amorphous In-Zn oxide (In:Zn = 1:1), O atom (bonded to 4 In; 3.32 Å from the defect) at interstitial H (charge +1; as a hydroxyl; nearest metals Zn at 2.4 Å, In at 2.5 Å, Zn at 2.6 Å, In at 2.7 Å and Zn at 2.7 Å) by r2SCAN meta-GGA (remark: such values missed their lab check; a learned potential made the glass; includes a lasting rearrangement of the glass) -> C_Q(¹⁷O) -1.62 MHz, EFG tensor asymmetry 0.69
am-In$_2$O$_3$, O atom (bonded to 3 In; 1.80 Å from the defect) at interstitial H (charge +1; as a hydroxyl; nearest metals In at 2.6 Å, In at 2.6 Å, In at 2.9 Å, In at 3.0 Å and In at 3.2 Å) by r2SCAN meta-GGA (remark: such values missed their lab check; a learned potential made the glass; the sign means little, as η is near 1) -> C_Q(¹⁷O) 2.50 MHz, EFG tensor asymmetry 0.99
In-Ga-Zn oxide (amorphous, 1:1:2 metal atomic ratio), O atom (bonded to 2 In and 2 Zn; 3.09 Å from the defect) at an O vacancy (charge 0; the missing O was bonded to 1 In and 3 Zn; nearest metals In at 1.6 Å, Zn at 1.8 Å, Zn at 2.3 Å, Zn at 2.4 Å and Ga at 3.6 Å) by HSE06 on r2SCAN geometries (remark: such values missed their lab check; a learned potential made the glass) -> C_Q(¹⁷O) -3.14 MHz
In-Ga-Zn oxide (amorphous, 3:1:2 metal atomic ratio), O atom (bonded to 1 In and 2 Ga; 3.50 Å from the defect) at an O vacancy (charge 0; the missing O was bonded to 2 In and 1 Ga; nearest metals In at 1.7 Å, In at 1.9 Å, Ga at 2.3 Å, In at 3.3 Å and In at 3.7 Å) by LAK on r2SCAN geometries (remark: such values missed their lab check; a learned potential made the glass; it may ionize in a larger cell) -> C_Q(¹⁷O) 4.75 MHz
amorphous In-Ga-Zn oxide (In:Ga:Zn = 5:1:6), O atom (bonded to 3 In; 2.72 Å from the defect) at an O vacancy (charge 0; the missing O was bonded to 2 In and 2 Zn; nearest metals Zn at 1.7 Å, In at 1.8 Å, In at 2.0 Å, Zn at 2.4 Å and Zn at 3.1 Å) by r2SCAN meta-GGA (remark: such values missed their lab check; a learned potential made the glass) -> C_Q(¹⁷O) -2.94 MHz, EFG tensor asymmetry 0.60
amorphous Ga-Zn mixed oxide with a molar Ga-to-Zn ratio of 5:1, O atom (bonded to 4 Ga; 2.90 Å from the defect) at an O vacancy (charge 0; the missing O was bonded to 3 Ga; nearest metals Ga at 1.6 Å, Ga at 1.6 Å, Ga at 2.3 Å, Ga at 3.3 Å and Ga at 3.7 Å) by r2SCAN meta-GGA (remark: such values missed their lab check; a learned potential made the glass) -> C_Q(¹⁷O) 2.16 MHz, EFG tensor asymmetry 0.46
In-Ga-Zn oxide (amorphous, 4:2:3 metal atomic ratio), O atom (bonded to 2 In and 1 Zn; 3.82 Å from the defect) at interstitial H (charge -1; as a hydroxyl; nearest metals Zn at 2.3 Å, Ga at 2.3 Å, Zn at 2.6 Å, Zn at 2.7 Å and In at 2.7 Å) by LAK on r2SCAN geometries (remark: such values missed their lab check; a learned potential made the glass; metals trap two of the electrons, and in HSE06 such forms are almost never as stable as charge +1) -> C_Q(¹⁷O) 5.29 MHz
amorphous In-Zn mixed oxide with a molar In-to-Zn ratio of 1:5, O atom (bonded to 1 In and 3 Zn; 3.22 Å from the defect) at an O vacancy holding one H (charge -1; as H on metal; the missing O was bonded to 3 In; nearest metals In at 2.1 Å, In at 2.1 Å, In at 2.3 Å, In at 3.5 Å and Zn at 3.5 Å) by r2SCAN meta-GGA (remark: such values missed their lab check; a learned potential made the glass; it may ionize in a larger cell; metals trap two of the electrons, and in HSE06 such forms are almost never as stable as charge +1) -> C_Q(¹⁷O) 2.70 MHz, EFG tensor asymmetry 0.57
In-Ga-Zn oxide (amorphous, 1:2:1 metal atomic ratio), O atom (bonded to 2 In and 1 Ga at 1.84 to 2.13 Å), defect-free, melt-quenched sample 3 by r2SCAN with semicore states (remark: such values missed their lab check; a learned potential made the glass; the sign means little, as η is near 1) -> C_Q(¹⁷O) 4.78 MHz
am-InGaZnO$_4$, O atom (bonded to 2 In, 1 Ga and 1 Zn at 1.85 to 2.42 Å), defect-free, melt-quenched sample 6 by LAK on r2SCAN geometries (remark: such values missed their lab check; a learned potential made the glass) -> C_Q(¹⁷O) -2.70 MHz
In-Ga-Zn oxide (amorphous, 5:1:3 metal atomic ratio), O atom (bonded to 3 In; 3.13 Å from the defect) at interstitial H (charge -1; as a hydroxyl; nearest metals In at 2.4 Å, In at 2.6 Å, In at 2.6 Å, Ga at 2.7 Å and In at 3.0 Å) by LAK on r2SCAN geometries (remark: such values missed their lab check; a learned potential made the glass; the structure isn't a minimum in HSE06; it may ionize in a larger cell; metals trap two of the electrons, and in HSE06 such forms are almost never as stable as charge +1) -> C_Q(¹⁷O) 4.11 MHz
amorphous In-Zn mixed oxide with a molar In-to-Zn ratio of 1:2, O atom (neighbours Zn at 1.89 Å (which has 4 O), Zn at 1.89 Å (4 O), In at 2.03 Å (5 O); 2.69 Å from the defect) at an O vacancy holding one H (charge +1; as H on metal; the missing O was bonded to 1 In and 3 Zn; nearest metals Zn at 1.6 Å, Zn at 2.3 Å, In at 2.3 Å, Zn at 2.9 Å and Zn at 3.6 Å) by r2SCAN meta-GGA (remark: such values missed their lab check; a learned potential made the glass; includes a lasting rearrangement of the glass) -> C_Q(¹⁷O) 5.40 MHz, EFG tensor asymmetry 0.24
In-Ga-Zn oxide (amorphous, 1:1:4 metal atomic ratio), O atom (bonded to 4 Zn; 3.59 Å from the defect) at an O vacancy holding one H (charge -1; as H on metal; the missing O was bonded to 2 Ga and 1 Zn; nearest metals Ga at 1.8 Å, Zn at 1.9 Å, Ga at 2.7 Å, Ga at 3.1 Å and Ga at 3.4 Å) by r2SCAN meta-GGA (remark: such values missed their lab check; a learned potential made the glass; it may ionize in a larger cell; metals trap two of the electrons, and in HSE06 such forms are almost never as stable as charge +1; the sign means little, as η is near 1) -> C_Q(¹⁷O) 2.60 MHz, EFG tensor asymmetry 0.98
In-Ga-Zn oxide (amorphous, 1:3:2 metal atomic ratio), O atom (bonded to 2 Ga and 2 Zn; 3.73 Å from the defect) at an O vacancy holding one H (charge -1; as H on metal; the missing O was bonded to 3 Ga; nearest metals Ga at 1.6 Å, Ga at 1.8 Å, Ga at 2.1 Å, Ga at 3.4 Å and Ga at 3.6 Å) by r2SCAN meta-GGA (remark: such values missed their lab check; a learned potential made the glass; metals trap two of the electrons, and in HSE06 such forms are almost never as stable as charge +1) -> C_Q(¹⁷O) -3.91 MHz, EFG tensor asymmetry 0.59
In-Ga-Zn oxide (amorphous, 2:2:1 metal atomic ratio), O atom (bonded to 1 In and 2 Ga at 1.80 to 2.14 Å), defect-free, melt-quenched sample 6 by LAK on r2SCAN geometries (remark: such values missed their lab check; a learned potential made the glass) -> C_Q(¹⁷O) 4.83 MHz
In-Ga-Zn oxide (amorphous, 3:2:1 metal atomic ratio), O atom (bonded to 3 In and 1 Ga at 1.87 to 2.29 Å), defect-free, melt-quenched sample 2 by HSE06 on r2SCAN geometries (remark: such values missed their lab check; a learned potential made the glass) -> C_Q(¹⁷O) 2.38 MHz
In-Ga-Zn oxide (amorphous, 4:1:1 metal atomic ratio), O atom (bonded to 1 In, 1 Ga and 1 Zn; 3.89 Å from the defect) at interstitial H (charge +1; as a hydroxyl; nearest metals Zn at 2.5 Å, In at 2.6 Å, Ga at 2.6 Å, In at 2.7 Å and In at 3.0 Å) by LAK on r2SCAN geometries (remark: such values missed their lab check; a learned potential made the glass) -> C_Q(¹⁷O) 5.31 MHz
amorphous In-Zn mixed oxide with a molar In-to-Zn ratio of 2:1, O atom (bonded to 2 In and 2 Zn; to 2 In and 1 Zn without the defect; 3.75 Å from the defect) at interstitial H (charge -1; as a hydroxyl; nearest metals Zn at 2.6 Å, In at 2.7 Å, In at 2.8 Å, Zn at 2.9 Å and In at 3.1 Å) by LAK on r2SCAN geometries (remark: such values missed their lab check; a learned potential made the glass; it may ionize in a larger cell; metals trap two of the electrons, and in HSE06 such forms are almost never as stable as charge +1) -> C_Q(¹⁷O) -1.87 MHz
amorphous In-Ga mixed oxide with a molar In-to-Ga ratio of 1:2, O atom (bonded to 3 Ga; 3.86 Å from the defect) (the higher in coupling of 2 such) at interstitial H (charge -1; as H on metal; nearest metals Ga at 1.5 Å, In at 3.0 Å, In at 3.0 Å, Ga at 3.1 Å and Ga at 3.2 Å) by HSE06 on r2SCAN geometries (remark: such values missed their lab check; a learned potential made the glass; usually not the lowest form at this charge) -> C_Q(¹⁷O) 4.21 MHz
In-Ga-Zn oxide (amorphous, 2:1:2 metal atomic ratio), O atom (bonded to 2 In and 1 Zn; 3.64 Å from the defect) at an O vacancy holding two H (charge 0; as two H on metals; the missing O was bonded to 3 In and 1 Ga; nearest metals Ga at 1.9 Å, In at 2.3 Å, In at 2.6 Å, In at 2.6 Å and Ga at 3.3 Å) by HSE06 on r2SCAN geometries (remark: such values missed their lab check; a learned potential made the glass) -> C_Q(¹⁷O) 5.64 MHz
In-Ga-Zn oxide (amorphous, 10:1:1 metal atomic ratio), O atom (bonded to 3 In; to 4 In without the defect; 2.29 Å from the defect) at interstitial H (charge +1; as a hydroxyl; nearest metals In at 2.5 Å, In at 2.6 Å, In at 2.7 Å, In at 2.9 Å and In at 3.1 Å) by r2SCAN meta-GGA (remark: such values missed their lab check; a learned potential made the glass; includes a lasting rearrangement of the glass) -> C_Q(¹⁷O) -2.72 MHz, EFG tensor asymmetry 0.21
In-Ga-Zn oxide (amorphous, 1:4:1 metal atomic ratio), O atom (bonded to 3 In at 2.03 to 2.10 Å), defect-free, melt-quenched sample 2 by r2SCAN with semicore states (remark: such values missed their lab check; a learned potential made the glass) -> C_Q(¹⁷O) 6.24 MHz
amorphous In-Ga mixed oxide with a molar In-to-Ga ratio of 1:1, O atom (bonded to 1 In and 2 Ga; 3.52 Å from the defect) at interstitial H (charge +1; as a hydroxyl; nearest metals In at 2.6 Å, Ga at 2.8 Å, In at 2.8 Å, Ga at 3.0 Å and Ga at 3.0 Å) by r2SCAN meta-GGA (remark: such values missed their lab check; a learned potential made the glass) -> C_Q(¹⁷O) 4.92 MHz, EFG tensor asymmetry 0.38
amorphous In-Zn mixed oxide with a molar In-to-Zn ratio of 1:3, O atom (bonded to 1 In and 3 Zn; 3.68 Å from the defect) at interstitial H (charge +1; as a hydroxyl; nearest metals Zn at 2.4 Å, Zn at 2.4 Å, Zn at 2.5 Å, Zn at 2.9 Å and Zn at 2.9 Å) by r2SCAN meta-GGA (remark: such values missed their lab check; a learned potential made the glass) -> C_Q(¹⁷O) -1.95 MHz, EFG tensor asymmetry 0.85
amorphous In-Ga-Zn oxide (In:Ga:Zn = 2:1:1), O atom (neighbours Zn at 1.98 Å (which has 5 O), In at 2.02 Å (5 O), In at 2.15 Å (6 O); 3.02 Å from the defect) at an O vacancy (charge 0; the missing O was bonded to 2 In and 1 Ga; nearest metals Ga at 1.6 Å, In at 1.9 Å, In at 2.6 Å, Zn at 2.7 Å and Zn at 2.9 Å) by r2SCAN meta-GGA (remark: such values missed their lab check; a learned potential made the glass; the sign means little, as η is near 1) -> C_Q(¹⁷O) -5.88 MHz, EFG tensor asymmetry 0.93
amorphous Ga-Zn mixed oxide with a molar Ga-to-Zn ratio of 2:1, O atom (bonded to 3 Ga; 3.62 Å from the defect) at an O vacancy holding one H (charge -1; as H on metal; the missing O was bonded to 2 Ga and 2 Zn; nearest metals Ga at 1.1 Å, Ga at 1.7 Å, Zn at 2.5 Å, Ga at 3.2 Å and Zn at 3.4 Å) by HSE06 on r2SCAN geometries (remark: such values missed their lab check; a learned potential made the glass; metals trap two of the electrons, and in HSE06 such forms are almost never as stable as charge +1; includes a lasting rearrangement of the glass) -> C_Q(¹⁷O) 6.39 MHz
amorphous Ga2O3, O atom (bonded to 3 Ga; to 4 Ga without the defect; 3.00 Å from the defect) at an O vacancy (charge 0; the missing O was bonded to 3 Ga; nearest metals Ga at 1.6 Å, Ga at 1.6 Å, Ga at 3.0 Å, Ga at 3.1 Å and Ga at 3.8 Å) by HSE06 on r2SCAN geometries (remark: such values missed their lab check; a learned potential made the glass) -> C_Q(¹⁷O) 5.37 MHz
amorphous In-Ga mixed oxide with a molar In-to-Ga ratio of 3:1, O atom (bonded to 1 In and 2 Ga; 2.94 Å from the defect) at interstitial H (charge -1; as a hydroxyl; nearest metals Ga at 2.4 Å, Ga at 2.5 Å, In at 2.7 Å, Ga at 2.8 Å and In at 3.0 Å) by LAK on r2SCAN geometries (remark: such values missed their lab check; a learned potential made the glass; it may ionize in a larger cell; metals trap two of the electrons, and in HSE06 such forms are almost never as stable as charge +1; includes a lasting rearrangement of the glass) -> C_Q(¹⁷O) 4.89 MHz